Simulation summary

CrTiAs [No. 189]; r2SCAN; ρλ along the worst axis 38.0 ×10⁻¹⁶ Ω m²; spin polarisation of the current -6 %
PtIrZr6 [No. 139]; r2SCAN; Drude plasma frequency 4.04 eV; rms band velocity at the Fermi level 4.05 ×10⁵ m/s; bulk resistivity × electron mean free path 12.9 ×10⁻¹⁶ Ω m²; ωp,min 3.69 eV; maximum plasma energy ħω_p 4.21 eV; product of resistivity and electron mean free path along the most favourable axis 12.0 ×10⁻¹⁶ Ω m²